Simulation summary

- In$_{3}$AlP$_{3}$As (space group Amm2), +1.2% biaxial strain in the (010) plane: GGA-PBEsol (remark: doubtful) mean electronic dielectric constant ε$_{∞}$ 11.18, orientationally averaged refractive index in the long-wavelength limit 3.344